DFT results

1. the reaction Mo(cyclo[CCHCHCHCHCH])(C6H6)* → Mo(C6H6)* + cyclo[CCHCHCHCHCH]* on Mo(111): rev-vdW-DF2 TS Mo···C distance (bond cleavage) 3.35 angstrom, rigid-slab imaginary frequency at the first-order saddle point, given as a positive number 68 1/cm, net charge on the adsorbate at the saddle point (Bader partitioning) -2.32 e, ΔZPE‡ (forward) -0.08 eV